Hf1 In2 Se3 (space group #11); HSE06 hybrid DFT; calculated smallest direct gap: 0.541 eV
S1 Te3 Zn4 (space group #160); HSE06 hybrid DFT; calculated band gap: 1.43 eV
Cs1 I3 Ti1 (space group #194), +2% (10-10) biaxial strain, out-of-plane dimension fixed; HSE06 hybrid DFT; net moment: 0.40 μB per atom
K3 Nb1 O4 (space group #121); HSE06 hybrid DFT; density: 2.598 g/cm³; mean distance to the nearest neighbour: 2.157 Å; lattice constant a: 5.703 Å; lattice constant c: 10.78 Å; mean distance from the K site to its 4 nearest neighbours: 2.674 Å
Al2 Ba2 O5 (space group #123); MACE-MPA-0 (machine-learned potential); bulk modulus: 127 GPa
K2BiRuO6 (space group Fm-3m); MACE-MPA-0 (machine-learned potential); shear modulus (Hill average): 40.51 GPa; Young's modulus (Hill average): 104.2 GPa; elastic constant C11: 166.5 GPa; elastic constant C12: 38.48 GPa; elastic constant C44: 29.57 GPa; Poisson's ratio (Hill average): 0.286
Ag12 Fe1 In3 (space group #123); r2SCAN meta-GGA; density of states within about 0.4 eV of the Fermi level: 0.388 states/eV per atom; spin polarisation near the Fermi level: -25.01 %; largest spin moment on one atom: 3.213 μB
C14H20MnN2S10 (space group P-1); r2SCAN meta-GGA (remark: doubtful: it includes the strain energy of another functional's geometry); energy of formation: -0.07 eV per atom